Task: estimate the r²SCAN result for Sc₆AsP₄Bi (space group C2/m) (on the lattice of Y6AsP4Bi).
Answer: average nearest-neighbor distance 2.791 Å and avg. NN distance at the Sc site (6 neighbors) 2.911 Å

Task: estimate the PBEsol result for Fe₇Pt (space group Cmmm) (on the lattice of Fe7Ni).
Answer: magnetic moment 1.91 Bohr magnetons per atom